## amorphous SiO2 with a surface OH density of 4.1 nm⁻², O atom (bonded to C and Hf; one of 4 alike) of intact adsorbed Hf(OEt)4, coverage 0.34 × 10¹⁴ cm⁻²
r2SCAN+rVV10 results
remark: one small patch, and a learned potential made the glass; the surface is metastable, as it has a lower form; at best metastable, as a reacted form is lower
oxygen–carbon bond length: 1.40 Å
oxygen–hafnium bond length: 1.91 Å
perpendicular height above the outermost heavy atom of the adsorbate-free substrate: 1.8 Å

## amorphous Ta2O5 with a surface OH density of 4.7 nm⁻², O atom (in C2H3O2; bonded to C, and to Ta of the surface) of reacted acetic acid (split into C2H3O2 (on Ta) and H (on O)), coverage 0.79 × 10¹⁴ cm⁻²
r2SCAN+rVV10 results
remark: one small patch, and a learned potential made the glass; the surface is metastable, as it has a lower form; other products may be lower
oxygen–carbon bond length: 1.30 Å
adsorbate–surface O–Ta bond length: 2.06 Å
perpendicular height above the outermost heavy atom of the adsorbate-free substrate: -0.8 Å

## Ti(0001) (clean surface), O atom (in C3H7O; bonded to C, and to 3 Ti of the surface) of reacted iPrOH (split into C3H7O (on Ti) and H (on Ti)), coverage 0.84 × 10¹⁴ cm⁻²
r2SCAN+rVV10 results
remark: other products may be lower
oxygen–carbon bond length: 1.46 Å
shortest O–Ti bond length to the surface: 2.00 Å
d_max(O–Ti_surf): 2.15 Å
perpendicular height above the outermost heavy atom of the adsorbate-free substrate: 1.3 Å

## chlorine-passivated Si(100)-2×1 surface with a single Cl on every dimer atom, O atom (in C4H12O4Ti; bonded to C and Ti, and to Si of the surface) of reacted Ti(OMe)4 (turned into C4H12ClO4Ti (with Cl from the slab, on Si)), coverage 0.85 × 10¹⁴ cm⁻²
r2SCAN+rVV10 results
remark: other products may be lower
oxygen–carbon bond length: 1.46 Å
oxygen–titanium bond length: 2.29 Å
adsorbate–surface O–Si bond length: 1.69 Å
perpendicular height above the outermost heavy atom of the adsorbate-free substrate: -0.2 Å

## TiN(111) with a full NH adlayer extending the nitrogen sublattice, O atom (in CO2; bonded to C, and to 3 Ti of the surface) of reacted CO2 (turned into CHNO2 (with NH from the slab, on Ti)), coverage 1.08 × 10¹⁴ cm⁻²
r2SCAN+rVV10 results
remark: an idealized termination; other products may be lower
oxygen–carbon bond length: 1.48 Å
adsorbate–surface O–Ti bond length: 2.13 Å
perpendicular height above the outermost heavy atom of the adsorbate-free substrate: 0.0 Å